{"compound": "(101)-oriented AlBN2 surface", "space_group": "I-42d", "method": "r²SCAN", "surface formation energy [J m⁻²]": 2.54}
{"compound": "Cu5Co4Se8", "space_group": "P-4m2", "method": "r²SCAN", "formation enthalpy [eV per atom]": -0.22}
{"compound": "Cu2TaO3", "space_group": "P2/c", "method": "r²SCAN", "cell volume per atom [Å^3/atom]": 13.1}
{"compound": "gamma-TiCu", "space_group": "P4/nmm", "method": "r²SCAN", "net magnetic moment μ [Bohr magnetons per atom]": 0.00}
{"compound": "Ac4Ni3Pt2Hf5Ge4As2F10", "space_group": "R3m", "method": "HSE06", "cell volume per atom [Å^3/atom]": 17.1}
{"compound": "MnFe2Zn", "space_group": "P4/mmm", "method": "r²SCAN", "formation enthalpy [eV per atom]": 0.03}
{"compound": "TaWFe6", "space_group": "R-3m", "system": "double counting: fixed, bands: r2scan, kelvin: 600", "method": "r2SCAN+DMFT at 600 K with a fixed double counting, paramagnetic", "computed paramagnetic-phase band gap from dynamical mean-field theory [eV]": 0.0, "largest long-lived local moment of the paramagnet along a single axis from dynamical mean-field theory [Bohr magnetons]": 0.86, "maximum instantaneous local moment along a single axis (DMFT) [Bohr magnetons]": 1.97}
{"compound": "W7Ge", "space_group": "Im-3m", "method": "r²SCAN", "computed band gap [eV]": 0.00}
{"compound": "AgZnBSe3", "space_group": "Cc", "method": "r2SCAN+rVV10", "cell volume per atom [Å^3/atom]": 19.5}
{"compound": "Ni16O15(OH)2", "space_group": "P-3m1", "method": "r2SCAN+U+rVV10", "mass per unit volume [g/cm3]": 6.52, "decomposition energy ΔE_d (compound minus competing phases) [meV per atom]": 6}
{"compound": "CaReO3", "space_group": "Pnma", "method": "r²SCAN", "maximum atomic magnetic moment μ_max [Bohr magnetons]": 1.23, "saturation magnetic polarisation J_s [T]": 0.00, "ferromagnetic stabilization energy relative to the lowest competing magnetic order [meV per magnetic atom]": -361}
{"compound": "GeReSeS2", "space_group": "P2_1/c", "method": "vdW-DF-cx", "net magnetic moment μ [Bohr magnetons per atom]": 0.00}
{"compound": "MnNi4Be2Ga", "space_group": "P4/mmm", "method": "r²SCAN", "mass per unit volume [g/cm3]": 7.62, "decomposition energy ΔE_d (compound minus competing phases) [meV per atom]": 56, "DOS at the Fermi level [per eV per atom]": 0.25}
{"compound": "Ag2HfO3", "space_group": "Immm", "method": "r²SCAN", "cell volume per atom [Å^3/atom]": 13.2}
{"compound": "Ge2TcO6", "space_group": "P2_1/c", "method": "HSE06", "computed minimum direct band gap [eV]": 2.92}
{"compound": "Fe6CoPt", "space_group": "R-3m", "method": "r²SCAN", "mass per unit volume [g/cm3]": 10.00, "decomposition energy ΔE_d (compound minus competing phases) [meV per atom]": 17, "E_coh [eV per atom]": 4.96, "DOS at the Fermi level [per eV per atom]": 0.39}
{"compound": "(100)-oriented CaPdSn surface", "space_group": "Pnma", "method": "r²SCAN", "surface formation energy [J m⁻²]": 1.05}
{"compound": "MgFe2Se4", "space_group": "P222", "method": "r2SCAN+rVV10", "mass per unit volume [g/cm3]": 4.17, "E_coh [eV per atom]": 3.81}
{"compound": "MoFe3Au3ZnSn", "space_group": "P4mm", "method": "r²SCAN", "decomposition energy ΔE_d (compound minus competing phases) [meV per atom]": 62}
{"compound": "Y2NbO5", "space_group": "R-3m", "method": "r²SCAN", "remark": "the magnetic order is undecided", "maximum atomic magnetic moment μ_max [Bohr magnetons]": 0.61, "saturation magnetic polarisation J_s [T]": 0.12, "absolute value of the spin polarization at E_F [%]": 100, "ferromagnetic stabilization energy relative to the lowest competing magnetic order [meV per magnetic atom]": 0.0}
{"compound": "MoBC", "space_group": "P6_3mc", "method": "r²SCAN", "net magnetic moment μ [Bohr magnetons per atom]": 0.00}
{"compound": "(111)-oriented VMnB2 surface", "space_group": "Amm2", "method": "r²SCAN", "surface formation energy [J m⁻²]": 2.87}
{"compound": "LaGaAl", "space_group": "P6/mmm", "method": "r²SCAN", "cell volume per atom [Å^3/atom]": 24.7}
{"compound": "Sc4MgFe2Ni", "space_group": "I4/mmm", "method": "r²SCAN", "formation enthalpy [eV per atom]": 0.00}